Computed values

With DFT-LDA, we obtain for SnCd2Te3 (space group I4/mmm, no. 139) a density of states N(E) averaged over approximately EF ± 0.2 eV of 0.296 states/eV per atom. With SCC-DFTB (tight binding), we obtain for the (001) surface of Ag (space group Fm-3m) (10.1 Å film) a density of states N(E) averaged over approximately EF ± 0.2 eV of 0.318 states/eV per atom. With DFT-LDA, we obtain for a (001)-oriented alpha-MoSi2 surface (space group I4/mmm, no. 139) (11.7 Å thick layer) a density of states N(E) averaged over approximately EF ± 0.2 eV of 0.347 states/eV per atom. With DFT (PBE), we obtain for L12 FeNi3 (space group Pm-3m) a density of states N(E) averaged over approximately EF ± 0.2 eV of 0.729 states/eV per atom, an average Fermi velocity of 3.305 10⁵ m/s, an electron spin polarization in an energy window around EF of -59.31 % and a maximum spin magnetic moment on a single atom of 2.850 μ_B. Measurements on it find an ordered moment of 3.1 μB (single crystal, for Fe, 300 K, atomically ordered, neutron scattering). Calculations on a (100)-oriented RuNiAl3 surface (space group I4mm, no. 107) (9.2 Å thick layer) with DFT (PBEsol) yield a density of states N(E) averaged over approximately EF ± 0.2 eV of 0.485 states/eV per atom. With DFT (PBE), we obtain for Pt2S2SeTe (space group P3m1, no. 156) a density of states N(E) averaged over approximately EF ± 0.2 eV of 0.237 states/eV per atom. With r2SCAN meta-GGA, we obtain for a (001)-oriented LaNiBN surface (space group P4/nmm, no. 129) (22.1 Å thick layer) a density of states N(E) averaged over approximately EF ± 0.2 eV of 0.490 states/eV per atom. With DFT (PBEsol), we obtain for a (11-20)-oriented Si2CGe surface (space group R3m, no. 160) (5.0 Å thick layer) a density of states N(E) averaged over approximately EF ± 0.2 eV of 0.302 states/eV per atom.